## tetragonal (P42/nmc) HfO2 with Y on 6.25% of the cation sites and F on 3.12% of the anion sites, stress-free, one quasi-random Hf30Y2O62F2 cell
r2SCAN+rVV10 results
remark: the tetragonal cell is distorted, and is tetragonal only on average
ECN(F): 2.5
mean bond distance of F to its bonded neighbours: 2.178 Å

## monoclinic (P21/c) ZrO2 with Y on 12.5% of the cation sites and F on 6.25% of the anion sites, stress-free, one quasi-random Zr28Y4O60F4 cell
r2SCAN+rVV10 results
ECN(F): 2.9
mean bond distance of F to its bonded neighbours: 2.220 Å

## non-polar orthorhombic (Pbcn) HfO2 with Sc on 12.5% of the cation sites and F on 6.25% of the anion sites, stress-free, one quasi-random Hf28Sc4O60F4 cell
r2SCAN+rVV10 results
ECN(F): 2.9
mean bond distance of F to its bonded neighbours: 2.205 Å

## polar orthorhombic ZrO<sub>2</sub> (space group Pca2_1) with 12.5% of the cations replaced by Gd and 6.25% of the anions replaced by F, zero stress, one Zr<sub>28</sub>Gd<sub>4</sub>O<sub>60</sub>F<sub>4</sub> special quasirandom structure (SQS)
r2SCAN+rVV10 results
ECN(F): 2.8
mean bond distance of F to its bonded neighbours: 2.237 Å

## polar orthorhombic HfO<sub>2</sub> (space group Pca2_1) with 12.5% of the cations replaced by Al and 6.25% of the anions replaced by F, zero stress, one Hf<sub>28</sub>Al<sub>4</sub>O<sub>60</sub>F<sub>4</sub> special quasirandom structure (SQS)
r2SCAN+rVV10 results
remark: a more distorted form of the stress-free polar phase is lower
ECN(F): 2.1
mean bond distance of F to its bonded neighbours: 2.116 Å

## polar orthorhombic ZrO<sub>2</sub> (space group Pca2_1) with 12.5% of the cations replaced by Sc and 6.25% of the anions replaced by F, zero stress, one Zr<sub>28</sub>Sc<sub>4</sub>O<sub>60</sub>F<sub>4</sub> special quasirandom structure (SQS)
r2SCAN+rVV10 results
ECN(F): 2.9
mean bond distance of F to its bonded neighbours: 2.225 Å

## tetragonal (P42/nmc) phase of HfO<sub>2</sub> with cation-site La on 12.5% of cation sites and anion-site F on 6.25% of anion sites, zero stress, one Hf<sub>28</sub>La<sub>4</sub>O<sub>60</sub>F<sub>4</sub> special quasirandom structure (SQS)
r2SCAN+rVV10 results
remark: the tetragonal cell is distorted, and is tetragonal only on average
ECN(F): 2.8
mean bond distance of F to its bonded neighbours: 2.250 Å

## polar orthorhombic HfO<sub>2</sub> (space group Pca2_1) with 3.12% of the cations replaced by Al and 1.56% of the anions replaced by F, zero stress, one Hf<sub>31</sub>AlO<sub>63</sub>F special quasirandom structure (SQS)
r2SCAN+rVV10 results
ECN(F): 2.1
mean bond distance of F to its bonded neighbours: 2.115 Å

## tetragonal (P42/nmc) phase of HfO<sub>2</sub> with cation-site Sc on 3.12% of cation sites and anion-site F on 1.56% of anion sites, zero stress, one Hf<sub>31</sub>ScO<sub>63</sub>F special quasirandom structure (SQS)
r2SCAN+rVV10 results
ECN(F): 2.7
mean bond distance of F to its bonded neighbours: 2.189 Å

## tetragonal (P42/nmc) phase of ZrO<sub>2</sub> with cation-site La on 6.25% of cation sites and anion-site F on 3.12% of anion sites, zero stress, one Zr<sub>30</sub>La<sub>2</sub>O<sub>62</sub>F<sub>2</sub> special quasirandom structure (SQS)
r2SCAN+rVV10 results
ECN(F): 2.7
mean bond distance of F to its bonded neighbours: 2.221 Å

## P21/c monoclinic ZrO<sub>2</sub> with cation-site Al (6.25%) and anion-site F (3.12%), zero stress, one Zr<sub>30</sub>Al<sub>2</sub>O<sub>62</sub>F<sub>2</sub> special quasirandom structure (SQS)
r2SCAN+rVV10 results
ECN(F): 2.4
mean bond distance of F to its bonded neighbours: 2.118 Å